Calculated properties

F diffusion along the Σ7 (321)[-111] symmetric tilt grain boundary in fcc Ir was studied in DFT (PBEsol) (remark: the same calculation in r2SCAN missed its lab check), where its E_m(F_Ir–V_Ir) along [1̄11] equals 1.94 eV, its E_m(F_Ir–V_Ir) along [14̄5] equals 1.94 eV, its E_m(F_i) along [1̄11] equals 0.58 eV and its E_m(F_i) along [14̄5] equals 1.54 eV.
Within optB86b-vdW on r2SCAN geometries, interstitial Co diffusion in Mo₃Si in Pm3̄n (remark: not checked against measurements) is found to have a 3D migration barrier of 0.75 eV and a dissolution energy of Co at the rate-limiting saddle point (reference: bulk cobalt) of 5.01 eV.
An N atom (bonded to 1 H at 1.03 Å and 3 Si at 1.86 to 1.96 Å; bonded to the added H; 1.2 Å into the amorphous SiO2 from the interface at the Si face (0001) of 4H-SiC) at interstitial H (charge +1; 1.4 Å into the amorphous SiO2 from the interface at the Si face (0001) of 4H-SiC) in a stack of nitrided SiO₂ film on the polar 4H-SiC surfaces was studied in HSE06 ΔSCF (remark: atoms' shifts narrowly missed their lab check; one small model of the interface), where its binding-energy separation between the N 1s core level and the 4H-SiC VBM (calibrated with one measured line) equals 398.85 eV.
The Hf-C pair (Hf_{Si}–C_{Si}) in β-Si₃N₄ in P6₃/m (in its lowest form at each charge) was studied in DD-r2SCAN (remark: the supercell may bias an open shell's anisotropy; not checked against measurements), where its strain derivative of the defect formation energy, dE_f/dε, for biaxial tension in the (001) plane, q = -1, E_F at the VBM equals -283 meV/%, its strain sensitivity of the defect formation energy under [100] uniaxial tensile stress, signed minimum over orientations (q = -1, Fermi level at VBM) equals -301 meV/% and its maximum strain derivative of the defect formation energy over orientations, uniaxial tension along [100], charge state -1, Fermi level at the VBM equals 59 meV/%.
The Cu-N pair (Cuᵢ–N_{O}) in monoclinic HfO₂ in P2₁/c (charge -1, spin 1/2, on the O site with 4 Hf at a mean 2.20 Å, about C1 symmetry, nucleus: O with 4 Hf at 2.06 to 2.34 Å and 1 Cu at 2.24 Å, 2.24 Å from the atom with the most spin) was studied in hybrid DFT (HSE06) (remark: this charge is never the stable one), where its principal component of A(¹⁷O) with the smallest absolute value equals -33.6 MHz, its ¹⁷O principal hyperfine coupling constant (middle by magnitude) equals -33.8 MHz, its principal component of A(¹⁷O) with the largest absolute value equals -61.8 MHz and its core spin-polarisation contribution to A_iso(¹⁷O) equals 6.92 MHz.
Within DFT (r2SCAN), an O atom (bonded to 1 Ga and 3 Zn at 1.84 to 2.35 Å) in amorphous In-Ga-Zn-O (In:Ga:Zn = 1:3:6) (defect-free, quenched sample 5) (remark: such values missed their lab check; a learned potential made the glass; the sign means little, as η is near 1) is found to have a ¹⁷O quadrupolar coupling constant C_Q of -2.63 MHz and an asymmetry parameter η of the electric field gradient tensor of 0.96.
the vapor-phase conversion of ZrCl₄ and In(CH₃)₃ into Zr(CH₃)Cl₃ and In(CH₃)₂Cl by exchange of ligands was studied in PW6B95-D3(BJ)//ωB97X-D3(BJ) (remark: not checked against measurements), where its Δ_rH(298 K) equals 22.1 kJ/mol.
perovskite SrZrO₃ with 2 substitutional Ga_Zr and 1 V_O in 8 formula units (lowest arrangement found, stress-free, space group Amm2, pseudocubic axes a ≤ b ≤ c) was studied in DFT (PBEsol) (remark: the same calculation in PBEsol on the r2SCAN+rVV10 structure missed its lab check; its symmetry isn't settled), where its optical relative permittivity parallel to a equals 4.58, its high-frequency dielectric constant along b equals 4.58 and its c-axis electronic dielectric constant equals 4.46.
An F atom (bonded to In of the surface; accepting 2 H bonds from O) of reacted HF (split into F (on In) and H (on O)) on hydroxylated bixbyite In2O3(111), with 3.4 bridging OH per nm² (coverage 0.56 per nm²) was studied in HSE06 ΔSCF on r2SCAN+rVV10 geometries (remark: its lab check passed, but had no case like this; other products may be lower), where its F 1s core ionization energy (relative to the vacuum level of the surface with no adsorbate, calibrated using one experimental peak) equals 687.71 eV.
Within transition-state theory with Eckart tunneling on ωB97M-V//ωB97X-D3(BJ), the homogeneous gas-phase protolytic reaction between BCl₃ and HBr producing BBrCl₂ and HCl (remark: this method missed its lab check on rates) is found to have a log10 of the bimolecular rate constant in cm³/(molecule·s) at 100 °C (high-pressure limit) of -26.7, a log10 of the bimolecular rate constant in cm³/(molecule·s) at 200 °C (high-pressure limit) of -23.7, a log10 of the bimolecular rate constant in cm³/(molecule·s) at 300 °C (high-pressure limit) of -21.8 and a log10 of the bimolecular rate constant in cm³/(molecule·s) at 400 °C (high-pressure limit) of -20.3.
One He atom in vitreous Ta₃N₅ (at one cell's lowest site, centred 2.82 Å from the nearest atom of the undisturbed glass, closest contact He to N 2.84 Å) was studied in r2SCAN on r2SCAN+rVV10 geometries (remark: not checked against measurements; a learned potential made the glass), where its incorporation energy relative to the isolated gas species (negative if bound) equals 0.06 eV.
SiCl₄ adsorbed on the F-precovered (14.5 nm⁻²), Si-terminated (112) surface of tetragonal WSi₂ (1.24 nm² cell) was studied in r2SCAN+rVV10//rev-vdW-DF2 (remark: the same calculation in rev-vdW-DF2 missed its lab check on clean surfaces; the surface itself rearranges; the layer rearranges into a lower form than its reference; the layer has a lower arrangement that the search missed; may include a further rebuilding of the surface), where its binding energy to the surface (negative if bound) equals -0.40 eV and its ΔΔE_ads vs. clean surface (positive = weaker binding) equals 0.02 eV.